Calculated properties

formula	system	functional	remark	result
tantalum at the (10-12)[1-210] symmetric tilt grain boundary in hcp ruthenium	solute on the Ru site 1.3 Å away from the interface plane, boundary area of 0.69 nm² per solute atom	r2SCAN	this method missed its lab check	energy change on moving the solute from a substitutional site in bulk Ru to the segregation site -0.23 eV
W at the Ru(0001)/TiN(111) coincidence interface with Ti-terminated TiN	Γ = 1/1.01 atoms/nm², 16:13 interface supercell, twisted by 13.9°, TiN lattice strained 0.3% and 0.3%	RPBE	not checked against measurements; an idealized interface, with no sites tried inside the TiN	E_seg,min (from a bulk Ru substitutional site, negative if bound) -0.09 eV